First-principles data

the reaction CH3C(CH2)(CH3)N* → CH3C(CH2)CH3* + N* on Mo(110) precovered with 23.2 B per nm², 1.12 nm² cell
functional: optB88-vdW//rev-vdW-DF2
remark: the same calculation in rev-vdW-DF2 missed its lab check on clean surfaces' barriers
reaction barrier measured from the adsorbed reactant: 1.05 eV
ETS − E(separately adsorbed products): 1.33 eV
difference in gas-referenced transition-state energy between the covered and clean surfaces (covered − clean): 0.66 eV

reaction N2H4* → 2 NH2* on Rh(211) precovered with 1.7 hfac per nm², 1.78 nm² cell, hfac: hexafluoroacetylacetonate
functional: optB88-vdW//rev-vdW-DF2
remark: the same calculation in rev-vdW-DF2 missed its lab check on clean surfaces' barriers; the layer rearranges into a higher form than its reference, and a lower one may exist; the layer has a lower arrangement that the search missed; the search may have missed a lower arrangement of the layer
reaction barrier measured from the adsorbed reactant: 0.51 eV

*CHOH → *HCO + *H on Mo5Si3(110) (Si-terminated)
functional: rev-vdW-DF2
remark: this method missed its lab check
reaction barrier measured from the adsorbed reactant: 0.78 eV

the reaction Co(CH2CHCH2)(CO)3* → Co(CH2CHCH)(CO)3* + H* on Co/Si-terminated CoSi(100) precovered with 14.1 Si per nm², 1.56 nm² cell
functional: RPBE//rev-vdW-DF2
remark: the surface itself rearranges; the reactant is unbound in this method, so this means little
reaction barrier measured from the adsorbed reactant: 0.74 eV

the reaction Ni(iPr-amd)2* → Ni(CH3CH(CH3)NC(CH3)NC(CH3)CH3)(iPr-amd)* + H* on Al/Ni-terminated NiAl(110) precovered with 21.9 Ni per nm², 1.64 nm² cell, iPr-amd: N,N'-diisopropylacetamidinate
functional: r2SCAN+rVV10//rev-vdW-DF2
remark: the same calculation in rev-vdW-DF2 missed its lab check on clean surfaces' barriers; may include the slab's own magnetism; the program warned about an electronic state
reaction barrier measured from the adsorbed reactant: 1.28 eV
transition-state energy referenced to the vapor-phase reactant: -3.78 eV

AlH(CH3)* → Al(CH3)* + H* on Al/Ru-terminated RuAl(110)
functional: r2SCAN+rVV10//rev-vdW-DF2
remark: the same calculation in rev-vdW-DF2 missed its lab check; the slab's lower magnetic state isn't used; the top lies below the separated reactants or products
reaction barrier measured from the adsorbed reactant: 0.06 eV

CH3C(CH)OH* dissociating to CH3C(CH)O* + H* on Al/Cu-terminated η2-CuAl(001) (b < c < a)
functional: optB88-vdW//rev-vdW-DF2
remark: the same calculation in rev-vdW-DF2 missed its lab check
reaction barrier measured from the adsorbed reactant: 0.38 eV

loss of SiI from cyclo[C(CH2CH3)(SiI)CHCHCHCH](a) to give EtCp(a) + SiI(a) on CoSi2 (Co/Si-terminated (110) surface)
functional: rev-vdW-DF2
remark: this method missed its lab check; the barrier may be too low, as DFT didn't follow the whole path
reaction barrier measured from the adsorbed reactant: 0.67 eV

surface reaction CHCHCHC_ads → CCHCHC_ads + H_ads on single-crystal Ir(100)
functional: RPBE//rev-vdW-DF2
reaction barrier measured from the adsorbed reactant: 0.59 eV

reaction NiO(iPr-dad)* → NiO* + iPr-dad* on Ni(111), iPr-dad: 1,4-diisopropyl-1,4-diazabutadiene
functional: optB88-vdW//rev-vdW-DF2
remark: the same calculation in rev-vdW-DF2 missed its lab check
reaction barrier measured from the adsorbed reactant: 1.22 eV

splitting of surface-bound CH3CH2CH2C into surface-bound CH3CH2CHC and one hydrogen adatom on the nickel/silicon-terminated (010) face of NiSi (b the shortest axis, c the longest)
functional: r2SCAN+rVV10//rev-vdW-DF2
remark: the same calculation in rev-vdW-DF2 missed its lab check
reaction barrier measured from the adsorbed reactant: 0.57 eV

reaction cyclo[CCCHCHCHCH]* → cyclo[CCCCHCHCH]* + H* on Si/Ti-terminated C54-TiSi2(131) (axes a < b < c)
functional: rev-vdW-DF2
remark: this method missed its lab check
reaction barrier measured from the adsorbed reactant: 1.26 eV

reaction HfH(cyclo[CCHCHCHCH])CpCl* → HfH(cyclo[CCHCHCHCH])Cl* + (Cp)* on Hf/N-terminated HfN(100)
functional: r2SCAN+rVV10//rev-vdW-DF2
remark: the same calculation in rev-vdW-DF2 missed its lab check; the barrier may be far too high, as the path may not begin at the reactant's lowest pose; the saddle is mainly another motion than the bond's breaking
reaction barrier measured from the adsorbed reactant: 0.88 eV

reaction RhCl(CO)* → RhCl* + CO* on Si-terminated MnP-type RhSi(011) (axes b < a < c) precovered with 3.8 Cl per nm², periodic surface cell of 1.58 square nanometres
functional: optB88-vdW//rev-vdW-DF2
remark: the same calculation in rev-vdW-DF2 missed its lab check on clean surfaces' barriers; the barrier may be too high, as the path starts above the reactants' lowest state; the saddle has no imaginary mode on a rigid slab
reaction barrier measured from the adsorbed reactant: 1.01 eV
ETS − E(separately adsorbed products): 0.69 eV

Zr(CH3CH(CH2)CH3)Cl3(ads) → ZrCl3(ads) + CH3CH(CH2)CH3(ads) on D0₂₃ ZrAl3(110) (Al-terminated)
functional: rev-vdW-DF2
remark: this method missed its lab check
reaction barrier measured from the adsorbed reactant: 0.56 eV

dissociation of adsorbed Ta(CH3)3Cl2 into adsorbed Ta(CH3)2Cl2 and CH3 on Al-terminated Al3Ta(110) with 17.9 preadsorbed Ta atoms per nm², periodic surface cell of 1.4 square nanometres
functional: r2SCAN+rVV10//rev-vdW-DF2
remark: the same calculation in rev-vdW-DF2 missed its lab check on clean surfaces' barriers; it may split as it lands; DFT didn't follow the whole path; further bonds break past the saddle
reaction barrier measured from the adsorbed reactant: 0.32 eV